Computed values

Compound  Space group  System  Method  Remark  Result
SiO₂ (amorphous, free surface OH: 1.4 nm⁻²)  -  etch step (*O)SiF3 + HCl(g) → *OH + SiClF3(g) (HCl breaking the last Si-O back bond; once the site has reacted with 2 HF), initial coordination shell of the reacting Si: 3 F at 1.56, 1.57 and 1.58 Å plus 1 O at 1.59 Å, scissile bond 1.59 Å, supercell area 1.45 nm²  transition-state theory on HSE06-D3(BJ)//r2SCAN+rVV10 with a ωB97M-V cluster correction  r2SCAN+rVV10 missed its lab check on barriers; one patch of a glass that a learned potential made; one site of one small amorphous model; the surface is metastable, as it has a lower form  log₁₀[r(1 Torr, 25 °C)/s⁻¹] for reaction from the gas phase (r per free site) -17.6; log₁₀[r(1 Torr, 250 °C)/s⁻¹] for reaction from the gas phase (r per free site) -9.3; log₁₀[r(1 Torr, 600 °C)/s⁻¹] for reaction from the gas phase (r per free site) -4.7; log10 of the rate constant in s⁻¹ for reaction from the adsorbed state at 25 °C -11.4; log10 of the rate constant in s⁻¹ for reaction from the adsorbed state at 250 °C -1.8
β-gallium oxide  -  magnesium–zinc complex (MgGa–ZnGa), charge 0, spin 1, on the Ga site with 4 O at a mean 1.84 Å and the Ga site with 6 O at a mean 2.00 Å, about C1 symmetry, nucleus: Zn with 4 O at 1.86 to 2.01 Å, part of the defect, 1.98 Å from the atom with the most spin  HSE  the ground state is unsure; the isotropic part lacks core polarization  ⁶⁷Zn A-tensor principal value closest to zero -12.1 MHz; intermediate-magnitude principal value of the ⁶⁷Zn hyperfine tensor -13.9 MHz; ⁶⁷Zn HFC tensor eigenvalue of greatest magnitude -14.6 MHz
4H-silicon carbide  -  gallium–carbon complex (Ga_Si–Cᵢ), 4H polytype, charge 0, spin 1/2, on the quasi-cubic site of Si, about Cs symmetry, nucleus: C with 4 Si at 1.88 to 1.91 Å, 2.72 Å from the atom with the most spin, mean of 2 alike  HSE  -  smallest-magnitude principal value of the ¹³C hyperfine tensor 42.6 MHz; intermediate-magnitude principal value of the ¹³C hyperfine tensor 42.9 MHz; largest-magnitude principal component of the carbon-13 HFC tensor 55.8 MHz; core contribution to A_iso(¹³C) -3.68 MHz
an N vacancy with added O near the interface of Si3N4 on Si(001)  -  2.1 Å into the amorphous Si3N4 from interface 1  HISS  one site in one model; a lower state of another sort isn't counted; not checked against measurements  binding energy of O relative to a free O atom (positive if bound), charge state +1 before and after binding 8.88 eV; energy gained on binding a free oxygen atom when the Fermi level lies at the valence band maximum of silicon 8.88 eV; oxygen binding energy referenced to the free atom for a Fermi level in the middle of the silicon band gap (positive when bound) 8.88 eV
8-formula-unit perovskite BaTiO₃ cell containing 1 La and 1 Li in place of Ba atoms  -  most stable ordering identified (P4mm), optimized at zero stress  DD-PBE0 on r2SCAN+rVV10 geometries  not checked against measurements  calculated E_gap 3.3 eV
amorphous 1:3:6 indium-gallium-zinc oxide  -  Ga atom (bonded to 4 O; 2.88 Å from the defect) at interstitial H (charge +1; as a hydroxyl; nearest metals Zn at 2.3 Å, Zn at 2.4 Å, Ga at 2.5 Å, Zn at 2.6 Å and Ga at 2.7 Å)  LAK on r2SCAN geometries  such values missed their lab check; a learned potential made the glass  ⁷¹Ga NMR quadrupolar coupling parameter C_Q 10.9 MHz
zinc blende AlN co-doped with 12.5% Zn and 12.5% Ge on the cation sites  -  no applied stress, one SQS realization with cell contents Al₃₆Zn₆Ge₆N₄₈  DFT-LDA  not checked against measurements  energy difference from the wurtzite phase, E − E_wurtzite -9.7 meV per formula unit
cubic diamond (carbon)  -  substitutional molybdenum (MoC), charge 0, spin 1, about Td symmetry, nucleus: C with 4 C at 1.53 to 1.55 Å, 4.38 Å from the atom with the most spin, mean of 12 alike  HSE  -  smallest-magnitude principal value of the ¹³C hyperfine tensor 0.39 MHz; intermediate-magnitude principal value of the ¹³C hyperfine tensor 0.42 MHz; largest-magnitude principal component of the carbon-13 HFC tensor 1.07 MHz; core contribution to A_iso(¹³C) 0.02 MHz
amorphous 1:1:2 indium-gallium-zinc oxide  -  In atom (bonded to 6 O; 3.72 Å from the defect) at an O vacancy holding one H (charge -1; as H on metal; the missing O was bonded to 1 In and 3 Zn; nearest metals Zn at 1.7 Å, In at 1.8 Å, Zn at 2.2 Å, Zn at 2.5 Å and Zn at 3.5 Å)  r²SCAN  not checked against measurements; a learned potential made the glass; it may ionize in a larger cell; metals trap two of the electrons, and in HSE06 such forms are almost never as stable as charge +1; without the cell's charged background, about 0.2 eV higher per unit of positive charge; with the core hole its sign may differ  initial-state chemical shift of the In 1s binding energy from its mean in the defect-free film 0.10 eV; In 1s BE shift (initial state only, same atom, defective minus pristine) 0.07 eV
amorphous In-Ga-Zn oxide (In:Ga:Zn = 2:1:1)  -  Ga atom (bonded to 4 O at 1.81 to 1.86 Å), defect-free, quenched sample 8  HSE06 on r2SCAN geometries  such values missed their lab check; a learned potential made the glass  ⁷¹Ga NMR quadrupolar coupling parameter C_Q 20.5 MHz
Si on Ga's site with added H near the interface of Si3N4 on the polar faces of GaN  -  Ga-face GaN(0001)/Si₃N₄, interface no. 1, 5.9 Å on the GaN side  HSE  one site in one model; the passivant doesn't stay bonded at the defect; this method missed its lab check  69Ga isotropic hyperfine interaction at the main spin-bearing atom, charge state +1 1840.3 MHz
germanium  -  nitrogen–tin complex (NGe–SnGe), at the measured lattice, charge +1, C3v symmetry, local vibrational mode: the highest of 2  r²SCAN  -  Δω_harm (¹⁴N → ¹⁵N at the defect N) -13.0 cm-1
initially bare AlN(10-10), after adsorbing 8.6 F per nm²  -  0.93 nm² cell  r2SCAN+rVV10  a rebuilt layer, which a real surface needn't reach  E_VBM − E_vac for the upper half of the slab -9.44 eV; E_CBM − E_vac for the slab's top half -4.20 eV
rhombohedral bismuth selenide  R3̄m  erbium substituting for bismuth (ErBi), atoms exchanged with reservoirs of the pure elements  rev-vdW-DF2 with HSE06 band edges  the guest's 4f shell is frozen; not checked against measurements  defect formation energy with EF halfway between the VBM and CBM -3.57 eV; most stable charge state with the Fermi level at midgap 0.00 e
gallium phosphide  -  tellurium–vacancy complex (TeP–VGa), charge -2, atom: Te with 3 Ga at 2.61 Å, part of the defect  HSE06 ΔSCF on r2SCAN geometries  such values missed their lab check, which had only other elements; one k-point can split like atoms by about 0.3 eV  Te 3d XPS chemical shift vs. Te on the P site (q = +1) -1.34 eV
bare W(110)  -  C atom (bonded to 2 H, C and Si) of intact adsorbed Si(nPr)Cl3, coverage 0.88 per nm²  RPBE ΔSCF on r2SCAN+rVV10 geometries  not checked against measurements; at best metastable, as a reacted form is lower  core-level C 1s binding-energy shift (relative to C bonded to 2 H, C and Si in gaseous Si(nPr)Cl3, after adding the adsorbate-free surface's work function) -1.15 eV
Si0.5Ge0.5(100), with OH on each dimer's Si and H on its Ge, on alternate sides of the row  -  reaction O-H* + WF6 → O-WF5* + HF (first ligand exchange), 1.22 nm² cell  HSE06-D3(BJ)//r2SCAN+rVV10 with a ωB97M-V cluster correction  r2SCAN+rVV10 missed its lab check on barriers; one random arrangement of the alloy  Ea from the adsorbed state 0.76 eV; transition-state energy relative to the separated reactants 0.11 eV; backward barrier from the adsorbed products 1.30 eV; energetic span δE, max(Ej − Ei) with state j after state i, desorption included 0.76 eV
underdense amorphous InGaZnO₄ of density 5.53 g/cm³  -  In atom (bonded to 4 O; to 5 O without the defect; 2.79 Å from the defect) at an O vacancy holding two H (charge 0; as two H on metals; the missing O was bonded to 3 In and 1 Ga; nearest metals Ga at 1.9 Å, In at 2.3 Å, In at 2.4 Å, In at 2.8 Å and Zn at 3.3 Å)  r²SCAN  such values missed their lab check, which had only other elements; a learned potential made the glass; includes a lasting rearrangement of the glass  QCC C_Q for In-115 -218 MHz; asymmetry ηQ of the quadrupole coupling tensor 0.71
tetragonal-phase Hf₀.₅Zr₀.₅O₂ (P42/nmc) with substitutional nitrogen on 3.12% of the anion sublattice and 1.56% of oxygen sites left empty as compensating vacancies  -  coherent with the (111) plane of the polar phase at -2% biaxial strain, in its own most stable orientation, one SQS supercell (Hf₁₆Zr₁₆O₆₁N₂)  r2SCAN+rVV10  the tetragonal cell is distorted, and is tetragonal only on average  mean Born charge of hafnium 5.26 e; mean Born charge of zirconium 5.34 e; mean Born charge of oxygen -2.67 e; mean Born charge of nitrogen -3.28 e
the gas-phase ion-pair formation e⁻ + ScCp2(SiH3) → ScCp(SiH3)⁺ + Cp⁻ + e⁻  -  -  B2GP-PLYP-D3(BJ)//ωB97X-D3(BJ)  not checked against measurements  thermochemical reaction threshold ΔE(0 K) 8.85 eV
the reaction CH3CH2OH* → CH3CHOH* + H* on Ir(111) precovered with 2.5 Me-amd per nm²  -  1.61 nm² cell, Me-amd: N,N'-dimethylacetamidinate  RPBE//rev-vdW-DF2  any barrier to entering the layer is left out  transition-state energy referenced to the vapor-phase reactant 1.34 eV
reaction of adsorbed H₂ with adsorbed Cl to give adsorbed HCl and adsorbed H on Rh(211) pre-covered with 5.6 Cl atoms per nm²  -  surface cell area 1.07 nm²  harmonic transition-state theory on rev-vdW-DF2  this method missed its lab check on clean surfaces' barriers  log10 k_fwd (s⁻¹ per site, unit coverages) at 200 °C 3.9; log10 k_fwd (s⁻¹ per site, unit coverages) at 300 °C 5.5; log10 k_fwd (s⁻¹ per site, unit coverages) at 400 °C 6.6; base-10 logarithm of the per-site reverse rate constant in s⁻¹ at 300 °C and unit coverages 6.0
interstitial C near the a-Al₂O₃/a-InGaZn₄O₇ interface  -  5.7 Å into the amorphous InGaZn4O7 from interface 2, bonded to 3 O at charge +4, bonded to 1 In + 2 O at charge +2  HISS  one site in one model; one charge is only metastable; includes a wider rearrangement of the stack; not converged with the cell's size; an unsure charge correction; its depth differs with its charge; the same calculation in HSE06 missed its lab check  (+4/+3) charge transition level above the VBM of amorphous InGaZn₄O₇ 4.94 eV
bixbyite In2O3  Ia-3  Mg on In's site next to N on O's site, charge +1, spin 1/2, on the In site with 6 O at a mean 2.19 Å, about C1 symmetry, nucleus: Mg with 5 O at 2.02 to 2.12 Å and 1 N at 2.34 Å, part of the defect, 2.34 Å from the atom with the most spin  r2SCAN on HSE06 geometries  -  CQ(²⁵Mg) 11.2 MHz; Voronoi spin population of the atom 0.011 electrons
amorphous Ga-Zn oxide (Ga:Zn = 2:1)  -  Ga atom (bonded to 4 O; 3.14 Å from the defect) at interstitial H (charge -1; as a hydroxyl; nearest metals Zn at 2.3 Å, Ga at 2.5 Å, Ga at 3.1 Å, Zn at 3.4 Å and Ga at 3.4 Å)  r²SCAN  not checked against measurements; a learned potential made the glass; metals trap two of the electrons; without the cell's charged background, about 0.2 eV higher per unit of positive charge; with the core hole its sign may differ  initial-state chemical shift of the Ga 1s binding energy from its mean in the defect-free film -0.24 eV; Ga 1s BE shift (initial state only, same atom, defective minus pristine) -0.18 eV
monoclinic HfO2  P21/c  S on O's site next to Si on Hf's site, charge +1, spin 1/2, on the O site with 4 Hf at a mean 2.20 Å, about C1 symmetry, nucleus: O with 3 Hf at 2.03 to 2.15 Å, 3.14 Å from the atom with the most spin  r2SCAN on HSE06 geometries  this charge is never the stable one  quadrupolar coupling constant χ of oxygen-17 -0.55 MHz; Voronoi spin population of the atom 0.029 electrons
molybdenite (molybdenum disulfide)  P6₃/mmc  titanium–hydrogen complex (Ti_Mo–Hᵢ), 2H phase, experimental lattice parameters, -1 charge state, Cs symmetry  HSE  the structure may be metastable in r2SCAN  H-S bond distance at the defect site 1.351 angstrom
amorphous indium-zinc oxide (1:1 In:Zn)  -  O atom (bonded to 2 In and 1 Zn; to 3 In and 1 Zn without the defect; 1.62 Å from the defect) at an O vacancy holding two H (charge +2; as one H on metal and a hydroxyl; the missing O was bonded to 2 In and 2 Zn; nearest metals Zn at 1.9 Å, In at 2.1 Å, Zn at 2.6 Å, In at 3.0 Å and In at 3.6 Å)  LAK on r2SCAN geometries  such values missed their lab check; a learned potential made the glass  ¹⁷O quadrupolar coupling constant C_Q 2.70 MHz
near-interface V_O–N defect in the o-Hf₀.₅Zr₀.₅O₂(100)/a-SiO₂ stack  -  0.3 Å from interface 1, on the orthorhombic Hf₀.₅Zr₀.₅O₂ side  HISS  one site in one model; the passivant doesn't stay bonded at the defect; includes a wider rearrangement of the stack; its depth differs with its charge; not checked against measurements  binding energy (positive if bound) relative to a free N atom (Fermi level at the VBM of orthorhombic Hf0.5Zr0.5O2) 9.02 eV
short-circuited Mo(110)/wurtzite Ga₀.₆₇Sc₀.₃₃N(0001)/Mo(110) capacitor  -  8 cation layers, ordered zigzag-chain alloy, bcc Mo electrodes lattice-matched to the film, monodomain  r2SCAN+rVV10  not checked against measurements; the electrode is strained by up to 5.2%; an interface reacted  mid-film out-of-plane polarization as a fraction of the bulk value 101 %
polar orthorhombic (Pca21) HfO₂ with In on 6.25% of the cation sites and compensating vacancies on 1.56% of the O sites  -  (001) film, -2% biaxial strain, Hf₃₀In₂O₆₃ SQS cell, homogeneous polarization switching via Pbcm with O crossing the cation planes  GGA-PBEsol  the same calculation in r2SCAN+rVV10 missed its lab check; real films switch at far lower fields  ideal coercive field from the steepest point of the switching energy profile, forward 23.3 MV/cm; Ec (intrinsic, max. path slope, backward) 22.1 MV/cm
interstitial O near the a-Al₂O₃/a-In₃GaZn₂O₈ interface  -  1.4 Å into amorphous Al₂O₃ from interface 2, bonded to 1 Al + 2 O at charge +2 and to 3 Al + 1 In at charge -2  TASK  one site in one model; the glass itself may hold the carrier; includes a wider rearrangement of the stack; the same calculation in HSE06 missed its lab check  (0/-2) charge transition level above the VBM of amorphous In₃GaZn₂O₈ 0.45 eV